| Formula | Space group | Theory | Result |
|---|---|---|---|
| CdSr<sub>2</sub>As<sub>2</sub> | Cmc2<sub>1</sub> | r2SCAN+rVV10 and r2SCAN | C<sub>11</sub> 103 GPa; C<sub>12</sub> 31.0 GPa; C<sub>13</sub> 28.1 GPa; C<sub>22</sub> 77.0 GPa; C<sub>23</sub> 31.0 GPa; C<sub>33</sub> 56.2 GPa |
| CrBiAsO<sub>6</sub> | C2 | r2SCAN+U and HSE06 | C<sub>11</sub> 321 GPa; C<sub>12</sub> 126 GPa; C<sub>13</sub> 97.5 GPa; C<sub>22</sub> 308 GPa; C<sub>23</sub> 92.8 GPa; C<sub>33</sub> 199 GPa |
| orthorhombic SiP | - | r2SCAN+rVV10 and r2SCAN | C<sub>44</sub> 16.5 GPa; C<sub>55</sub> 8.9 GPa; C<sub>66</sub> 43.5 GPa |
| NiCr3(PO4)4 | Pm | r2SCAN+U and HSE06 | C<sub>11</sub> 163 GPa; C<sub>12</sub> 31.6 GPa; C<sub>13</sub> 55.4 GPa; C<sub>22</sub> 195 GPa; C<sub>23</sub> 23.1 GPa; C<sub>33</sub> 176 GPa |
| TlLiHPO<sub>3</sub> | C2 | r2SCAN+rVV10 and r2SCAN | C<sub>46</sub> -2.4 GPa |
| TiCu<sub>2</sub>Ag<sub>2</sub>S<sub>4</sub> | I-42m | r2SCAN meta-GGA | C<sub>11</sub> 103 GPa; C<sub>12</sub> 40.8 GPa; C<sub>13</sub> 50.4 GPa; C<sub>33</sub> 92.3 GPa; C<sub>44</sub> 15.8 GPa; C<sub>66</sub> 33.5 GPa |
| Au<sub>2</sub>BaSiS<sub>4</sub> | I222 | r2SCAN+rVV10 and r2SCAN | C<sub>44</sub> 5.4 GPa; C<sub>55</sub> 14.2 GPa; C<sub>66</sub> 18.9 GPa |
| CrSnVO6 | P42nm | r2SCAN+U and HSE06 | C<sub>11</sub> 272 GPa; C<sub>12</sub> 196 GPa; C<sub>13</sub> 154 GPa; C<sub>33</sub> 462 GPa; C<sub>44</sub> 110 GPa; C<sub>66</sub> 220 GPa |
| irarsite (IrAsS) | P2<sub>1</sub>3 | r2SCAN meta-GGA | C<sub>11</sub> 401 GPa; C<sub>12</sub> 73.2 GPa; C<sub>44</sub> 101 GPa |
| hexagonal BiPO4 | P3121 | r2SCAN meta-GGA | C<sub>11</sub> 108 GPa; C<sub>12</sub> 35.3 GPa; C<sub>13</sub> 29.0 GPa; C<sub>33</sub> 191 GPa; C<sub>44</sub> 39.2 GPa; C<sub>14</sub> -6.8 GPa |
| SiPN3 | Cc | r2SCAN meta-GGA | C<sub>44</sub> 75.1 GPa; C<sub>55</sub> 151 GPa; C<sub>66</sub> 88.8 GPa; C<sub>15</sub> -2.8 GPa; C<sub>25</sub> -2.6 GPa; C<sub>35</sub> 1.0 GPa |
| VInSbF<sub>6</sub> | P3 | r2SCAN+U+rVV10 and HSE06 | C<sub>11</sub> 69.6 GPa; C<sub>12</sub> 45.3 GPa; C<sub>13</sub> 13.9 GPa; C<sub>33</sub> 10.9 GPa; C<sub>44</sub> 15.1 GPa; C<sub>14</sub> -3.8 GPa |
| GaAuZn<sub>2</sub>Te<sub>4</sub> | I-42m | r2SCAN+rVV10 and r2SCAN | C<sub>11</sub> 75.0 GPa; C<sub>12</sub> 45.4 GPa; C<sub>13</sub> 45.2 GPa; C<sub>33</sub> 72.7 GPa; C<sub>44</sub> 31.0 GPa; C<sub>66</sub> 32.2 GPa |
| VTl<sub>3</sub>O<sub>4</sub> | Imm2 | r2SCAN meta-GGA | C<sub>44</sub> 9.4 GPa; C<sub>55</sub> 9.7 GPa; C<sub>66</sub> 10.2 GPa |
| Hf<sub>3</sub>O<sub>3</sub>N<sub>2</sub> | Cm | r2SCAN meta-GGA | C<sub>46</sub> -0.4 GPa |
| NH<sub>4</sub>LiBeF<sub>4</sub> | Pna2<sub>1</sub> | r2SCAN meta-GGA | C<sub>44</sub> 14.8 GPa; C<sub>55</sub> 14.8 GPa; C<sub>66</sub> 20.6 GPa |
| ZnY<sub>6</sub>Si<sub>2</sub>S<sub>14</sub> | P3 | r2SCAN meta-GGA | C<sub>15</sub> -1.6 GPa |
| La3SiO2N3 | Fmm2 | r2SCAN meta-GGA | C<sub>44</sub> 87.2 GPa; C<sub>55</sub> 62.5 GPa; C<sub>66</sub> 88.0 GPa |
| IrAg<sub>3</sub>F<sub>7</sub> | Cm | PBEsol+U | C<sub>44</sub> 15.4 GPa; C<sub>55</sub> 15.3 GPa; C<sub>66</sub> 14.9 GPa; C<sub>15</sub> -2.3 GPa; C<sub>25</sub> -5.3 GPa; C<sub>35</sub> -7.5 GPa |
| KN<sub>3</sub>H<sub>8</sub> | C222<sub>1</sub> | r2SCAN+rVV10 and r2SCAN | C<sub>44</sub> 9.8 GPa; C<sub>55</sub> 12.3 GPa; C<sub>66</sub> 9.6 GPa |
| Ag<sub>2</sub>Sr<sub>2</sub>TeSF<sub>2</sub> | P4mm | r2SCAN meta-GGA | C<sub>11</sub> 109 GPa; C<sub>12</sub> 30.4 GPa; C<sub>13</sub> 43.8 GPa; C<sub>33</sub> 71.9 GPa; C<sub>44</sub> 31.2 GPa; C<sub>66</sub> 23.1 GPa |
| Ho3CuGeS7 | P6_3 | r2SCAN meta-GGA | C<sub>11</sub> 134 GPa; C<sub>12</sub> 43.2 GPa; C<sub>13</sub> 56.0 GPa; C<sub>33</sub> 64.9 GPa; C<sub>44</sub> 41.1 GPa |
| half-Heusler PtYSb | - | r2SCAN meta-GGA | C<sub>11</sub> 178 GPa; C<sub>12</sub> 72.9 GPa; C<sub>44</sub> 53.2 GPa |
| KCoO2 | I-42d | r2SCAN+U and HSE06 | C<sub>11</sub> 139 GPa; C<sub>12</sub> 41.6 GPa; C<sub>13</sub> 45.2 GPa; C<sub>33</sub> 62.7 GPa; C<sub>44</sub> 33.4 GPa; C<sub>66</sub> 16.6 GPa |